Simulation summary

r²SCAN ΔSCF on r²SCAN+rVV10 geometries predicts that a surface Mo atom (bonded to H and 10 Mo; level with the adsorbate-free surface's top heavy atom; one of 2 alike) beside reacted Mo(C6H6)2 (split into C12H11Mo (on Mo) and H (on Mo)) on pristine Mo(110) (areal coverage of 0.89 per square nanometer) (remark: its lab check passed, but had no case like this; other products may be lower) has a BE(Mo 3d5/2) relative to the Fermi edge with single-line experimental calibration of 227.72 eV, a Mo 3d5/2 binding energy shift relative to the substrate peak of -0.18 eV, an initial-state term of ΔEB(Mo 3d5/2) relative to the substrate line of -0.10 eV and a ΔBE_final(Mo 3d5/2) vs. substrate peak of -0.08 eV.